formula  system  functional  result
phenol adsorbed on bare Ir(111)  coverage 0.98 × 10¹⁴ cm⁻², molecular state  rev-vdW-DF2  shortest bond from adsorbate C to surface Ir 2.18 angstrom
CH₂CCH₂ on the Al/Ir-terminated (110) surface of IrAl  -  rev-vdW-DF2  shortest C–Ir bond length between adsorbate and surface 2.18 angstrom; shortest C–Al bond length between adsorbate and surface 1.99 angstrom; intramolecular C–H bond length of the adsorbed species 1.10 angstrom; longest carbon-carbon bond length in the adsorbate 1.45 angstrom